Crystal & Space group & System & Functional & Remark & Result \\
\hline
hexagonal lanthanum oxide & - & Sr–N complex (Sr$_{\mathrm{La}}$–N$_{\mathrm{O}}$), charge +3, spin 1/2, on the O site with 4 La at a mean 2.39 Å, about C1 symmetry, nucleus: N with 2 O at 1.35 Å, 1 Sr at 2.66 Å and 3 La at 2.68 to 3.29 Å, part of the defect and with the most spin & HSE06 hybrid DFT & - & isotropic ¹⁴N hyperfine coupling a 36.3 MHz; axial ¹⁴N hyperfine coupling b (A∥ = a + 2b) 35.4 MHz; quadrupole coupling eQVzz/h of ¹⁴N 4.80 MHz; field-gradient asymmetry η 0.35; net spin on the atom (in its Voronoi cell) 0.584 electrons; net s spin on the atom (in its PAW sphere) 0.020 electrons \\
aluminum nitride (AlN) & - & Mg–Ca complex (Mg$_{\mathrm{Al}}$–Ca$_{\mathrm{Al}}$), charge 0, spin 1, about Cs symmetry, nucleus: N with 2 Al at 1.87 Å, 1 Mg at 2.06 Å and 1 Ca at 2.25 Å, 3.77 Å from the atom with the most spin & r2SCAN on HSE06 geometries & the ground state is unsure; in a test radical the isotropic part was over 25% off the all-electron value & isotropic ¹⁴N hyperfine coupling a 19.6 MHz; axial ¹⁴N hyperfine coupling b (A∥ = a + 2b) 16.6 MHz \\
c-boron nitride & - & H–O complex (H$_{\mathrm{i}}$–O$_{\mathrm{N}}$), charge +1, spin 1/2, about C3v symmetry, nucleus: N with 4 B at 1.51 to 1.57 Å, 2.05 Å from the atom with the most spin, mean of 3 alike & DD-PBE0 on HSE06 geometries & this charge is never the stable one & isotropic ¹⁴N hyperfine coupling a 2.26 MHz; axial ¹⁴N hyperfine coupling b (A∥ = a + 2b) 2.79 MHz; quadrupole coupling eQVzz/h of ¹⁴N 0.62 MHz; net spin on the atom (in its Voronoi cell) 0.037 electrons \\
Si2N2O & Cmc21 & Ni on Si's site, charge -2, spin 1, about C1 symmetry, nucleus: N with 2 Si at 1.64 to 1.65 Å and 1 Ni at 1.93 Å, 1.93 Å from the atom with the most spin & PBEsol on HSE06 geometries & - & isotropic ¹⁴N hyperfine coupling a 2.49 MHz; axial ¹⁴N hyperfine coupling b (A∥ = a + 2b) 1.75 MHz; net spin on the atom (in its Voronoi cell) 0.071 electrons \\
rutile germanium dioxide & P4$_{2}$/mnm & vacancy–N complex (Vac$_{\mathrm{O}}$–N$_{\mathrm{O}}$), charge 0, spin 1/2, about C2v symmetry, nucleus: N with 3 Ge at 1.80 to 1.88 Å, part of the defect, 4.37 Å from the atom with the most spin & r2SCAN on HSE06 geometries & this charge is never the stable one; in a test radical the isotropic part was over 25% off the all-electron value & isotropic ¹⁴N hyperfine coupling a 47.6 MHz; axial ¹⁴N hyperfine coupling b (A∥ = a + 2b) 3.71 MHz \\
gallium nitride (GaN) & - & Mn–Li complex (Mn$_{\mathrm{Ga}}$–Li$_{\mathrm{Ga}}$), charge -2, spin 2, about Cs symmetry, nucleus: N with 1 Mn at 1.85 Å, 2 Ga at 1.89 Å and 1 Li at 2.16 Å, 1.85 Å from the atom with the most spin & DD-PBE0 on HSE06 geometries & - & isotropic ¹⁴N hyperfine coupling a 0.47 MHz; axial ¹⁴N hyperfine coupling b (A∥ = a + 2b) -2.66 MHz; quadrupole coupling eQVzz/h of ¹⁴N -1.50 MHz; net spin on the atom (in its Voronoi cell) -0.089 electrons \\
c-indium oxide & - & N–N complex (N$_{\mathrm{O}}$–N$_{\mathrm{O}}$), charge +2, spin 1, about C2 symmetry, nucleus: N with 1 N at 1.29 Å and 3 In at 2.25 to 2.47 Å, part of the defect and with the most spin, mean of 2 alike & r2SCAN on HSE06 geometries & in a test radical the isotropic part was over 25% off the all-electron value & isotropic ¹⁴N hyperfine coupling a 22.7 MHz; axial ¹⁴N hyperfine coupling b (A∥ = a + 2b) -11.1 MHz \\
rutile SnO2 & P42/mnm & N on O's site next to N on O's site, charge +2, spin 1, about C1 symmetry, nucleus: N with 1 N at 1.28 Å and 3 Sn at 2.24 to 2.41 Å, part of the defect, 1.28 Å from the atom with the most spin & DD-PBE0 on HSE06 geometries & - & isotropic ¹⁴N hyperfine coupling a 10.1 MHz; axial ¹⁴N hyperfine coupling b (A∥ = a + 2b) 12.0 MHz; quadrupole coupling eQVzz/h of ¹⁴N 1.16 MHz; net spin on the atom (in its Voronoi cell) 0.755 electrons \\
monoclinic ZrO2 & P21/c & Ca on Zr's site next to N on O's site, charge +2, spin 1/2, on the O site with 3 Zr at a mean 2.09 Å, about C1 symmetry, nucleus: N with 2 O at 1.33 to 1.37 Å, 2 Zr at 2.48 to 2.58 Å and 1 Ca at 2.94 Å, part of the defect and with the most spin & DD-PBE0 on HSE06 geometries & - & isotropic ¹⁴N hyperfine coupling a 38.0 MHz; axial ¹⁴N hyperfine coupling b (A∥ = a + 2b) 39.6 MHz; quadrupole coupling eQVzz/h of ¹⁴N 4.90 MHz; net spin on the atom (in its Voronoi cell) 0.640 electrons \\